DFT results

Compound, System, Theory, Remark, Result
2×1 reconstruction of the clean Si(001) surface, "reaction H2S(g) → SH* + H* (dissociative adsorption) at the two atoms of one dimer (bare Si and bare Si), 2.36 nm² slab cell", transition-state theory on r2SCAN+rVV10, this method missed its lab check on barriers, "lg(k/s⁻¹), adsorbed state → TS, at 400 °C 11.5; lg(k/s⁻¹), adsorbed state → TS, at 600 °C 11.7; lg(k/s⁻¹), adsorbed state → TS, at 800 °C 11.9; lg(k/s⁻¹), adsorbed state → TS, at 1000 °C 12.0"
a-SiO₂ with 4.1 OH/nm², "reaction O-SiH3* + H2O → O-SiH2(OH)* + H2 (co-reactant's ligand exchange; following O-H* + SiH3(NiPr2) → O-SiH3* + HNiPr2; the grafted Si is bonded to one O of the surface), 1.45 nm² slab cell", transition-state theory on ωB97M-V//r2SCAN+rVV10, r2SCAN+rVV10 missed its lab check on barriers; one patch of a glass that a learned potential made, "lg(k/s⁻¹), adsorbed state → TS, at 300 °C -1.2; lg(k/s⁻¹), adsorbed state → TS, at 400 °C 0.4"